Simulation summary

compound, system, functional, mean net Bader charge of Hf [e], mean net Bader charge of Zr [e], mean net Bader charge of O [e]
antipolar orthorhombic Pbca Hf0.5Zr0.5O2 with an uncompensated oxygen-vacancy concentration of 1.56% of O sites, "epitaxial constraint: polar phase (111), biaxial strain +2%, orientation of lowest energy for this phase, 1 SQS, Hf16Zr16O63", r2SCAN+rVV10, 2.73, 2.62, -1.36